Fe3O2(O2)3 (space group R-3m)
functional: r2SCAN+U
max. atomic-sphere spin moment m_s: 3.86 μ_B

W5Mo4 (space group I4/mmm)
functional: r2SCAN meta-GGA
bulk modulus K: 299 GPa